Calculated properties

- CdHgS2 (Pmc21), (010) surface, 21.5 Å film: HSE06 EA 4.91 eV
- KVSe2 (P63/mmc), (11-20) surface, 5.2 Å film: PBEsol (remark: doubtful: the cells may differ in a second way, such as a distortion that only some of them made, so their differences needn't come from the stated change) EA 3.55 eV